Computed values

At the r2SCAN+rVV10 level, a CaO(100)/YN(100) stack shows a work of separation W_sep of 2.21 J/m2, a shortest interfacial contact distance of 2.41 Å and an interfacial dipole of -1.15 eV. According to r2SCAN+rVV10, a bcc W(100)/CaTa₄O₁₁(101̄2) stack (remark: this method failed a lab check: work of separation) has a work of separation W_sep of 2.58 J/m2. According to r²SCAN, the orthorhombic Cr₅B₆ (151) surface (Cmmm) has a surface energy γ of 2.74 J/m2. According to r2SCAN+rVV10, a Ta₂Se₃(101̄)/AlGaN₂(010) [wurtzite (10-10)] stack (remark: this method failed a lab check: work of separation) has a work of separation W_sep of 0.531 J/m2. At the r²SCAN level, orthorhombic SrNiO₃ (Pnma) shows a density ρ of 5.36 g/cc, an energy relative to competing phases of -76 meV atom⁻¹ and a cohesive energy (E_coh) of 4.95 eV/atom. According to r2SCAN+rVV10 with HSE06 band edges, PtTe2 on MoSe2 (remark: this method failed a lab check: barrier for holes) has a valence band offset (MoSe₂ relative to PtTe₂) of -0.990 eV. According to r2SCAN+rVV10, a SrS(100)/ScPO₄(110) stack has a work of separation W_sep of 0.416 J/m2, a shortest interfacial contact distance of 2.49 Å and an interfacial dipole of -0.651 eV. At the HSE06 with spin–orbit coupling level, the InGaAs (In fraction 0.9375)/In₀.₈₁₂₅Al₀.₁₈₇₅As₀.₁₂₅P₀.₈₇₅ heterojunction (substrate: AlAs₀.₂₅Sb₀.₇₅(001)) shows a conduction band offset (In₀.₈₁₂₅Al₀.₁₈₇₅As₀.₁₂₅P₀.₈₇₅ relative to In₀.₉₃₇₅Ga₀.₀₆₂₅As) of 0.644 eV, a valence band offset (In₀.₉₃₇₅Ga₀.₀₆₂₅As relative to In₀.₈₁₂₅Al₀.₁₈₇₅As₀.₁₂₅P₀.₈₇₅) of 0.288 eV, a calculated band gap of In₀.₉₃₇₅Ga₀.₀₆₂₅As of 0.321 eV and a calculated band gap of In₀.₈₁₂₅Al₀.₁₈₇₅As₀.₁₂₅P₀.₈₇₅ of 1.25 eV. At the r2SCAN+rVV10 with HSE06 band edges level, the BaMoO₄(101)/hexagonal CdS(101̄0) heterojunction shows a valence band offset (BaMoO₄ relative to CdS) of -1.63 eV and a conduction band offset (BaMoO₄ relative to CdS) of 1.70 eV. According to r2SCAN+rVV10, a hexagonal BN(0001)/CsS(011) stack has a work of separation W_sep of 0.237 J/m2, a shortest interfacial contact distance of 3.38 Å and an interfacial dipole of 0.187 eV. According to r2SCAN+rVV10, a monoclinic Ga₂O₃(100)/AuI(001) stack has a work of separation W_sep of 0.297 J/m2, a shortest interfacial contact distance of 3.32 Å and an interfacial dipole of 0.0942 eV. At the r2SCAN+rVV10 level, a TiSi₂(021) [Cmcm]/c-BN(110) stack (remark: this method failed a lab check: work of separation) shows a work of separation W_sep of 1.12 J/m2.